Calculated properties

1. single-layer SnSe with the SnS-type structure, lowest form kept from a search in a 2×2 cell, on the polar form's lattice, space group Pmn21: r2SCAN+rVV10 (remark: not checked against measurements; only roughly relaxed, and may have returned to the polar or another known form) energy relative to the polar form 0.00 meV per 4-atom cell, magnitude of the electrostatic potential step across it 0.000 V, thickness between its outer atomic planes 2.93 Å
2. an SnS-type monolayer of GeS, at +1% biaxial strain, in a form with the cell's two metals shifted opposite ways, on the polar form's lattice: PBEsol (remark: not checked against measurements) energy relative to the polar form 102.82 meV per 4-atom cell
3. monolayer SnS in the SnS-type structure, at +2% strain along the zigzag axis with the other axis held, in a form with the polar displacement turned along the zigzag axis, on the polar form's lattice: r²SCAN (remark: not checked against measurements) energy relative to the polar form 201.30 meV per 4-atom cell